With r2SCAN molecular dynamics, we obtain for the recoil ejection of Si2Br5 from the surface of (100) silicon substrate, originally bare with buckled dimers in a p(2×2) pattern, that has taken up 13.5 × 10¹⁴ Br atoms cm⁻² (one run with Si2Br5 recoiling as a unit at an initial 1.925 eV along the outward normal, bound to the surface by 1 Si–Si bond, its Si starting 3.48 Å below the uppermost atom, 1.18 nm² supercell at 0 K) (remark: may be off, as the trajectory didn't conserve energy well) a restoring force on the Si2Br5 group at t = 59.45 fs of 1.47 eV/Å, a restoring force on the Si2Br5 group at t = 138.94 fs of 1.74 eV/Å, a restoring force on the Si2Br5 group at t = 365.5 fs of -0.14 eV/Å, a restoring force on the Si2Br5 group at t = 683.47 fs of 0.00 eV/Å, a restoring force on the Si2Br5 group at t = 961.7 fs of -0.08 eV/Å and a restoring force on the Si2Br5 group at t = 1231.97 fs of 0.06 eV/Å.

With B2GP-PLYP-D3(BJ)//ωB97X-D3(BJ), we obtain for the dipolar dissociation (DD) of an isolated BCl2(NC4H8) molecule by electron impact to give BCl2⁻ and isomerized NC4H8⁺ (ligand: pyrrolidino) (remark: not checked against measurements) a reaction threshold energy from thermochemistry at 0 K of 9.35 eV.